Computed values

monoclinic LiMgAl3TiSi2O12 (P2_1, no. 4) by HSE => calculated electronic band gap 5.31 eV
orthorhombic Mg2CdSb2 (Ibca, no. 73), start: HSE06 by GW (G0W0 from HSE06) => calculated electronic band gap 1.24 eV
tetragonal MnInN2 (I-42d, no. 122) by HSE => calculated electronic band gap 0.00 eV
tetragonal CrFeSn4 (I422, no. 97) by r²SCAN => calculated electronic band gap 0.00 eV
orthorhombic MgInO(PO4) (Pnma, no. 62) by an optimally tuned hybrid with spin-orbit coupling => calculated electronic band gap 6.40 eV
rhombohedral MgTiSi2Te6 (R3, no. 146) by HSE => calculated electronic band gap 1.31 eV
monoclinic potassium dimolybdate (C2/m, no. 12) by r²SCAN => calculated electronic band gap 4.42 eV
monoclinic Zr7Ni8AlAs8 (Pm, no. 6) by r²SCAN => calculated electronic band gap 0.00 eV
Na2SrAl2SiO4(PO4)2 (I41/acd) by HSE => calculated electronic band gap 6.99 eV
cubic NaBaSnSbO6 (F-43m, no. 216) by HSE => calculated electronic band gap 1.86 eV
monoclinic SiB4CP4 (Cm, no. 8) by TASK => calculated electronic band gap 1.08 eV
rhombohedral yttrium carbodiimide (R-3c, no. 167) by r²SCAN => calculated electronic band gap 4.40 eV
rhombohedral K12Hg2AsTe5 (R-3m, no. 166) by HSE => calculated electronic band gap 1.77 eV
cubic Sc4Pt12Be (Im-3m, no. 229) by r²SCAN => calculated electronic band gap 0.00 eV
WTe (P63/m) by r2SCAN+rVV10 => calculated electronic band gap 0.00 eV
tetragonal gallium arsenate (I-4, no. 82) by HSE => calculated electronic band gap 5.69 eV
Na23Sb7S31 (C2) by HSE => calculated electronic band gap 2.15 eV
rhombohedral TlBa2F7 (R-3, no. 148) by HSE => calculated electronic band gap 4.77 eV
orthorhombic MgCd2TeSe2 (Cmc2_1, no. 36), start: r²SCAN by GW (G0W0 from r2SCAN) => calculated electronic band gap 2.61 eV
monoclinic CsIn2Te4 (C2/m, no. 12) by HSE => calculated electronic band gap 1.61 eV
CaLaLuO4 (Pnma) by PBE0 => calculated electronic band gap 5.33 eV
rhombohedral K4LaBi3S8 (R-3m, no. 166) by G0W0 with spin-orbit coupling => calculated electronic band gap 2.04 eV
tetragonal Ba3SiO4 (I4/mcm, no. 140) by HSE => calculated electronic band gap 0.00 eV
MgHfZr2N4 (I4/mmm) by r²SCAN => calculated electronic band gap 0.00 eV